Computed values

## vacant oxygen site near the boundary between (001)-oriented SnO and its amorphous Al$_{2}$O$_{3}$ overlayer, 2.7 Å into the amorphous Al2O3 from interface 1, total charge 0, reaction: the O vacancy + H2 → 2 H on its cations
r2SCAN+rVV10 results
remark: one path at one site in one model; not checked against measurements
E$_{a}$,fwd: 0.49 eV

## AlSb [F-43m], Al-site Cd in the core of the 90° Al-core Shockley partial, Burgers vector 1/6⟨112⟩, line along ⟨110⟩, glide plane (111), core structure: glide set, with the double-period reconstruction, one defect per 17.5 Å of line
HSE06 on r2SCAN geometries results
remark: the same calculation in r2SCAN missed its lab check in Si; includes the potential of a charged line, which depends on the cell
binding energy to the dislocation in charge state -1 (positive = attractive): 0.08 eV

## elementary step SiCl$_{4}$* → SiCl$_{3}$* + Cl* on the Si-precovered (7.6 per nm²) Si-terminated IrSi(011) surface, axes b < a < c, 1.57 nm² cell
harmonic transition-state theory on RPBE//rev-vdW-DF2 results
remark: the saddle is mainly another motion than the bond's breaking; may be too fast, as any rise to the separated fragments isn't counted; the reactant is unbound in this method, so this means little
log10 of the forward rate coefficient in s⁻¹ at 200 °C: 4.6
log10 of the forward rate coefficient in s⁻¹ at 300 °C: 5.9
log10 of the forward rate coefficient in s⁻¹ at 400 °C: 6.8

## gas-phase CO⁺ formation via e⁻ + Cr(CO)$_{5}$(OH$_{2}$) → Cr(CO)$_{4}$(OH$_{2}$) + CO⁺ + 2e⁻
ωB97M-V//ωB97X-D3(BJ) results
remark: not checked against measurements
0 K thermochemical threshold energy: 15.50 eV

## monoclinic HfO$_{2}$ [P2$_{1}$/c], $\mathrm{Ba_{Hf}}$–$\mathrm{Li_{i}}$, charge -1, atom: Ba with 8 O at 2.37 to 3.28 Å, part of the defect
r2SCAN results
net Bader charge on Ba in the ground state: 1.57 e

## HfN [Fm-3m], V_N–C complex, C next to 6 Hf, including the vacancy's formation, C taken from CH4 with release of H2, removed N referred to the pure element
RPBE on rescaled r2SCAN geometries results
remark: not checked against measurements
energy of solution ΔE$_{sol}$ (ZPE not included): 2.00 eV
energy of dissolution (r2SCAN ZPVE included): 1.47 eV

## the reaction chd* → cyclo[CH2CHCHCHCHCH]* + H* on Ir(111) precovered with 1.9 (Cp) per nm², 1.61 nm² cell, chd: 1,3-cyclohexadiene
rev-vdW-DF2 results
remark: this method missed its lab check on clean surfaces' barriers; the layer has a lower arrangement that the search missed; any barrier to entering the layer is left out
energy of the activated complex relative to the reactant in the gas phase: -1.55 eV

## gas-phase ligand exchange MoO2(acac)2 + Al(CH3)2Cl → MoO2(acac)Cl + Al(acac)(CH3)2, acac: acetylacetonate
ωB97X-D3(BJ) results
Mo–O bond distance (reacting bond, first reactant): 2.00 angstrom
Mayer's bond order for the reacting molybdenum-oxygen bond in the first-listed reactant: 0.95
Hirshfeld partial charge on the Mo atom of the first reactant: 0.93 e
reacting Al-Cl bond distance in reactant 2: 2.11 angstrom
Al-Cl Mayer BO (reacting bond, reactant 2): 1.14
q$_{Hirshfeld}$(Al) in reactant 2: 0.58 e

## H_i close to the Si(001)–HfO$_{2}$ boundary, 0.2 Å into the Si from interface 1, the upper (001) face of Si against HfO2, bonded to 1 O at charge +1, bonded to 2 Hf at charge -1
r2SCAN results
remark: one site in one model; one charge is only metastable; its depth differs with its charge; the same calculation in HSE06 missed its lab check
thermodynamic transition level ε(+1/-1) relative to the Si valence band maximum: 1.10 eV

## interstitial nitrogen just below the platinum (111) surface, the most weakly bound atom of an adsorbed layer of 10.6 N atoms/nm² (5 per cell), with the others left on the surface, most stable site up to 2.15 Å deep
rev-vdW-DF2 results
maximum displacement d$_{max}$ of any host atom in response to all N in the supercell: 0.77 angstrom
substrate deformation energy per supercell caused by all its N atoms: 2.12 eV

## EtSH adsorbed on β-Si3N4(0001) with 6.0 Si-H and 6.0 NH per nm², coverage 0.67 per nm², intact
rev-vdW-DF2//r2SCAN+rVV10 results
remark: not checked against measurements
E$_{ads}$ (negative for stable adsorption): -0.42 eV

## NiSi [Pnma], freestanding 1.11 nm thick membrane with (001) surface orientation, made, 16 atomic layers, both faces Si-terminated and cut 0.59 Å above the next Ni layer, with 5.9 N atoms/nm² adsorbed in an ordered layer on the top face, 300 K, current along [010], by projection on atomic spheres
r2SCAN results
relative contribution of adsorbed nitrogen to the ballistic conductance: 6.4 %
relative contribution of atomic layer 1 from the top (silicon) to the ballistic conductance: 3.5 %
relative contribution of atomic layer 2 from the top (nickel) to the ballistic conductance: 14.7 %
relative contribution of atomic layer 3 from the top (nickel) to the ballistic conductance: 11.8 %
relative contribution of atomic layer 4 from the top (silicon) to the ballistic conductance: 2.0 %
relative contribution of atomic layer 5 from the top (silicon) to the ballistic conductance: 1.8 %

## AlN in the amorphous state, reaction Al-N + H2S → Al-SH + H-N of one molecule with one Al-N bond, at one 1.97 Å bond picked as typical, with the attacked Al bonded to 4 N, and the leaving N to 4 Al at angles of 89°, 107° and 112° to the bond
r2SCAN on r2SCAN+rVV10 geometries results
remark: the same calculation in r2SCAN+rVV10 missed its lab check on reaction energies; a learned potential made the glass; other bonds change too; the search is unsure in glasses with a metal; the molecule falls apart with no barrier
product-state energy with the free molecule plus empty glass as the zero of energy (negative = more stable): 4.85 eV

## surface reaction HCO_ads → CH_ads + O_ads on C54-type TiSi$_{2}$(131) terminated by both Si and Ti atoms (axis convention a < b < c)
rev-vdW-DF2 results
remark: this method missed its lab check
barrier height from the adsorbed reactant to the transition state: 0.88 eV

## reaction [Mg(C$_{2}$H$_{3}$O$_{2}$)(H$_{2}$O)$_{5}$]⁺(aq) ⇌ [Mg(C$_{2}$H$_{3}$O$_{2}$)(OH)(H$_{2}$O)$_{4}$](aq) + H⁺(aq), ligand, in any protonation state: acetate
LC-ωPBE-D3(BJ)/SMD//B3LYP-D4 with no outer waters and a literature proton hydration energy results
remark: the same calculation in ωB97M-V/SMD missed its lab check; the method's mean absolute error on like measurements is 4.1 log units
pKa (25 °C): 16.0

## V$_{2}$N [P-31m], K impurity, rich limits set by the pure elements or spontaneous vacancies, ignoring other compounds
PBEsol on r2SCAN geometries results
remark: the same calculation in r2SCAN missed its lab check
activation energy for V-vacancy-mediated diffusion at equilibrium under V-rich conditions, referenced to the most stable site: 4.84 eV
activation energy for V-vacancy-mediated diffusion at equilibrium under N-rich conditions, referenced to the most stable site: 3.15 eV